crystal	space group	system	theory	frequency at which the normalised accumulated lattice thermal conductivity reaches 50% [1/cm]	frequency at which the normalised accumulated lattice thermal conductivity reaches 90% [1/cm]
Ni2CaO4	P2/c, No. 13	T/K = 600	r²SCAN+U	83	243
BaTeO4	P2_1/c, No. 14	T/K = 600	r2SCAN	48	353
L12-ordered Pt3Co	-	T/K = 300	r2SCAN	64	140
Ba3Sc2O5Se	P4/mmm	at 600 K	r2SCAN	79	346
SnIn2CoO6	R3, No. 146	T/K = 600	r²SCAN+U	60	161
delta-ULu6O12	-	T/K = 300	r2SCAN	43	128
Co2B	I4/mcm, No. 140	T/K = 300	r2SCAN	109	233
VTaZrO6	P4_2nm, No. 102	T/K = 600	r²SCAN+U	74	232
stannite-type SnZnCu2S4	-	T/K = 300	r2SCAN	40	82
Ru6BaO12	P4/n, No. 85	T/K = 600	r2SCAN	57	220
PdRb2Te2	Immm, No. 71	T/K = 300	r²SCAN+rVV10	31	68
Sn2Zn2SbP3	C2, No. 5	T/K = 300	r²SCAN+rVV10	46	86
Sc2Zr3Fe2	C2/m	at 300 K	r2SCAN	70	157
PtS2	P6_3mc, No. 186	T/K = 300	r²SCAN+rVV10	82	126
CaSeO3	Pnma, No. 62	T/K = 600	r2SCAN	69	186
SnCdSbP	I2_12_12_1, No. 24	T/K = 600	r²SCAN+rVV10	25	77